DFT results

[full matrix elements in PBEsol, on HSE06's bands] CsCl-type CsH in Pm-3m, carriers: holes: mobility of holes computed using the full matrix elements = 110 cm²/(V s)
[full matrix elements in PBEsol, on HSE06's bands] 2H-lead iodide: mobility of holes computed using the full matrix elements = 23 cm²/(V s)